crystal	space group	system	functional	ionization potential (IP) [eV]
Ba2VI6	P21/c	(10-2) surface	r2SCAN+U+rVV10	5.65
thortveitite-type indium digermanate(1 1 0) surface	-	-	r2SCAN+rVV10	7.77
SrMgSi2O6(1 1 0) surface	C2/c, monoclinic	-	r2SCAN meta-GGA	7.12
CsPb(1 1 2) surface	I4_1/acd, tetragonal	-	r2SCAN+rVV10	2.03
Cu2CdSnSe2S2(1 0 0) surface	C2, monoclinic	-	r2SCAN meta-GGA	5.06
MgGaAlSnN4(1 0 1) surface	P-42_1c, tetragonal	-	r2SCAN meta-GGA	5.03
K2Sn2O3(1 0 0) surface	P4_2/nnm, tetragonal	-	r2SCAN meta-GGA	2.69
ordered TlIn0.5Ga0.5Te2(1 1 0) surface	I-42m, tetragonal	-	r2SCAN+rVV10	4.52
Al3VO6(0 0 1) surface	R-3, rhombohedral	-	r2SCAN+U	4.89
K3In2AlTe6(1 1 0) surface	I4/mcm, tetragonal	-	r2SCAN+rVV10	3.53
CaCeV2O8(1 0 0) surface	I-4m2, tetragonal	-	r2SCAN meta-GGA	7.58
Sr2MgSe3(0 1 0) surface	Cmc2_1, orthorhombic	-	r2SCAN+rVV10	4.75
CaSnTeSe(1 1 0) surface	P4/mmm, tetragonal	-	r2SCAN+rVV10	4.12
gadolinium orthoaluminate(1 0 1) surface	Pnma, orthorhombic	-	r2SCAN meta-GGA	6.27
Cs3SbSe3(1 0 0) surface	P2_13, cubic	-	r2SCAN+rVV10	3.84
Ge3Te2O12(1 0 -1) surface	P2_1/c, monoclinic	-	r2SCAN meta-GGA	7.25
Ag2CdSnSe2S2(0 1 0) surface	Pc, monoclinic	-	r2SCAN+rVV10	5.95
TcO(PO4)	P4/n	(001) surface	r2SCAN meta-GGA	5.91
ZnAlSbTe(0 1 0) surface	Pmn2_1, orthorhombic	-	r2SCAN+rVV10	4.96
Sr3FeGaO6(0 1 0) surface	Cmcm, orthorhombic	-	r2SCAN+U	4.24
RuOsTe4(0 1 0) surface	P2_1/c, monoclinic	-	r2SCAN+rVV10	4.99
AgHg2AlTe4(0 0 1) surface	I-42m, tetragonal	-	r2SCAN meta-GGA	5.33
Ruddlesden–Popper K2La2Ti3O10(0 0 1) surface	-	-	r2SCAN+U+rVV10	4.35
copper dinitrate(0 1 0) surface	Pmc2_1, orthorhombic	-	r2SCAN+U+rVV10	7.81
cupric dichromate(1 0 0) surface	C2/c, monoclinic	-	r2SCAN+U+rVV10	8.48
CuNbO3(1 1 -1) surface	C2/m, monoclinic	-	r2SCAN+U	5.82
Ra2AuI3(1 0 0) surface	P2_1/m, monoclinic	-	r2SCAN+rVV10	5.15
RbAuSe(1 0 0) surface	Cmcm, orthorhombic	-	r2SCAN+rVV10	4.44
Ba4WO7(0 0 1) surface	P2_1, monoclinic	-	r2SCAN meta-GGA	3.88
rock-salt burnt lime(1 0 0) surface	-	-	r2SCAN+rVV10	4.28
cupric chromate(0 1 0) surface	P-1, triclinic	-	r2SCAN+U+rVV10	7.83
K2Zn3Te4(1 2 3) surface	Ibam, orthorhombic	-	r2SCAN+rVV10	4.88